Simulation summary

When Sc on Si's site in ZrSi2 (Cmcm) (the lowest of the inequivalent sites) is calculated with r2SCAN, the net Bader charge of scandium is 1.21 e, the Sc site moment, m(Sc) is 0 Bohr magnetons, the defect relaxation volume is 9.9 Å^3, the d_min(Sc-Si) is 2.77 Å and the d_min(Sc-Zr) is 2.80 Å.
When Sc migration by the vacancy mechanism in TaC (Fm-3m) (on Ta's site, paired with a vacancy of Ta) is calculated with r2SCAN, the Q_Bader(Sc), lowest-energy state is 1.70 e, the magnetic moment of Sc in the lowest-energy state is 0 Bohr magnetons, the defect relaxation volume in the ground state is -0.9 Å^3 and the shortest Sc-C distance in the lowest-energy state is 2.26 Å.
When Sc on Mo's site in Mo (Im-3m) is calculated with r2SCAN, the net Bader charge of scandium is 1.36 e, the Sc site moment, m(Sc) is 0 Bohr magnetons, the defect relaxation volume is 2.8 Å^3 and the d_min(Sc-Mo) is 2.78 Å.
We ran r2SCAN on a pair made of gallium at the magnesium position and scandium at the magnesium position in periclase (MgO) (charge 0, atom: Sc with 6 O at 2.11 to 2.27 Å, part of the defect) and found that its ground-state q_Bader(Sc) is 1.95 e.
When a pair made of scandium at the hafnium position and tantalum at the hafnium position in HfZrO4 (Pc) (polar orthorhombic phase, Hf and Zr in alternate (001) planes, charge 0, atom: Sc with 7 O at 2.06 to 2.42 Å, part of the defect) is calculated with r2SCAN, the ground-state q_Bader(Sc) is 2.12 e.
We ran r2SCAN on Sc on Zr's site next to a vacancy of O in monoclinic ZrO2 (P21/c) (charge -1, on the O site with 4 Zr at 2.15 to 2.27 Å, atom: Sc with 6 O at 2.05 to 2.30 Å, part of the defect) (remark: the vacancy's electrons may be shared out unevenly) and found that its ground-state q_Bader(Sc) is 2.04 e.